In experiments on Fe (Im-3m), the shear modulus is 82 GPa (α, 293 K), the Young's modulus is 200 GPa (α) and the C11 is 237 GPa (α, bcc, single crystal, 298 K). With GGA-PBEsol, we obtain for bcc elemental iron (Im-3m, no. 229) a D(E) averaged from about 0.2 eV below to about 0.2 eV above E_F of 0.942 states/eV per atom, a mean carrier speed at the Fermi energy of 4.125 10⁵ m/s, a spin polarization near the Fermi level of 46.59 %, an arithmetic mean of the Voigt and Reuss shear moduli of 104.3 GPa, a Young's modulus E in the Hill approximation of 270.9 GPa and an elastic stiffness constant C11 of 322.1 GPa.